| Crystal | Symmetry | Theory | Mean distance from the Mn site to its 3 nearest neighbours [Å] |
|---|---|---|---|
| monoclinic MgMnGe₂N₄ | Cm, no. 8 | DFT (PBEsol) | 2.031 |
| monoclinic MnGe₃SSe₃ | Pm, no. 6 | rev-vdW-DF2 | 2.713 |
| MnGeSSe | Pm | rev-vdW-DF2 | 2.618 |